Formula  Space group  Case  Functional  Remark  CQ(¹⁷O) [MHz]  net spin within the atom's Voronoi cell [electrons]
monoclinic hafnium oxide  -  substitutional gold impurity at the hafnium site (Au_Hf), charge +2, spin 1/2, about C1 symmetry, nucleus: O with 3 Hf at 2.15 to 2.20 Å, with the most spin  r2SCAN on HSE06 geometries  -  -10.9  0.680
quartz (silica)  P3221, No. 154  zirconium–vacancy defect pair (Zr_Si–V_Si), charge -1, spin 1/2, about C1 symmetry, nucleus: O with 2 Si at 1.61 to 1.62 Å, 2.72 Å from the atom with the most spin  r2SCAN on HSE06 geometries  -  -5.43  0.012
InGaZnO4 (IGZO)  P2/m, No. 10  substitutional sulfur impurity at the oxygen site (S_O), Ga and Zn ordered in rows, charge +1, spin 1/2, on the O site with 2 Ga and 2 Zn at a mean 2.03 Å, about Cs symmetry, nucleus: O with 1 Zn at 1.95 Å and 3 In at 2.17 to 2.18 Å, 2.94 Å from the atom with the most spin  r2SCAN on HSE06 geometries  this charge is never the stable one  -0.85  0.078
alpha-Al2O3  R-3c  interstitial Fe, charge +1, spin 3/2, about Ci symmetry, nucleus: O with 4 Al at 1.88 to 2.04 Å and 1 Fe at 2.06 Å, 2.06 Å from the atom with the most spin, mean of 4 alike  r2SCAN on HSE06 geometries  -  1.52  0.047